Pd on Cd2SeTe(001) / r2SCAN with HSE06 band edges (remark: this method failed a lab check: a barrier's change between two contacts on one III–V crystal; this method failed a lab check: a barrier's change between two nitrides or other such compounds on Si or Ge) / n-SBH 0.188 eV / p-SBH 0.908 eV
NiAl(110) on VN(001) (rock salt structure) / r2SCAN+rVV10 / W_sep 1.86 J/m^2 / Wad (capped at 2γ_metal) 1.86 J/m^2 / contact angle 94.0 deg / interlayer distance at the interface 2.23 angstrom
orthorhombic GaO2H(100) on a rhombohedral RbNdSe2(0001) substrate, lattice match 2 / r2SCAN+rVV10 / W_sep 0.193 J/m^2 / shortest interatomic distance across the interface 2.97 angstrom / interfacial dipole 1.61 eV
tetragonal MgF2(110)/cubic InP(110) heterostructure / r2SCAN+rVV10 with HSE06 band edges / valence band offset (MgF2 relative to InP) -6.01 eV / conduction band offset (MgF2 relative to InP) 2.24 eV
rhombohedral RbPrSe2(10-11)/tetragonal BaTe3(100) heterostructure / r2SCAN+rVV10 with HSE06 band edges (remark: 4f levels left out) / valence band offset (RbPrSe2 relative to BaTe3) -0.509 eV / conduction band offset (RbPrSe2 relative to BaTe3) 0.623 eV
cubic Al(110) on a tetragonal AlGaAs2(100) [zincblende (110)] substrate / r2SCAN+rVV10 (remark: this method failed a lab check: work of separation) / W_sep 1.16 J/m^2
Ba3Zr2O7 (space group I4/mmm) / r2SCAN / volumetric mass density 6.08 g/cm3 / ΔE vs. competing phases -1 meV atom⁻¹ / cohesion energy 6.59 eV/atom
BaTa2Nb2O6 (space group P4/mmm) / r2SCAN / cell volume per atom 13.0 Å3/atom
Cmcm KCuO2(010) on I4/mcm KN3(112) / r2SCAN+rVV10 with HSE06 band edges / valence band offset (KCuO2 relative to KN3) -0.697 eV / conduction band offset (KCuO2 relative to KN3) -3.27 eV
amorphous Ti0.8Mg0.2O1.8 on 4H-SiC / r2SCAN with hybrid band edges (remark: a learned potential made the glass) / valence band offset (barrier for holes) 2.17 eV
Pd(111) contact to ZrS2 monolayer / r2SCAN+rVV10 with HSE06 band edges (remark: this method failed a lab check: a barrier's change between two contacts, against spectra) / n-SBH 0.598 eV / p-SBH 1.39 eV
bilayer with LaOCl on top of MoSeTe / r2SCAN+rVV10 with HSE06 band edges / conduction band offset (LaOCl relative to MoSeTe) 1.22 eV
P-6m2 MoP(10-10) on Pbcn AlTaO4(010) / r2SCAN+rVV10 with HSE06 band edges (remark: this method failed a lab check: a barrier's change between two metals on one substrate) / n-SBH 2.72 eV / p-SBH 2.26 eV
VSi2 on CdZnTe2(001) / r2SCAN / areal energy density of the interface 1.60 J/m^2
tetragonal LuPO4(110) on a cubic SrS(100) substrate / r2SCAN+rVV10 / W_sep 0.568 J/m^2 / shortest interatomic distance across the interface 2.42 angstrom / interfacial dipole 0.907 eV
cubic CdO(100) on a monoclinic ZnSiO3(110) substrate / r2SCAN+rVV10 / W_sep 0.875 J/m^2 / shortest interatomic distance across the interface 1.99 angstrom / interfacial dipole -1.51 eV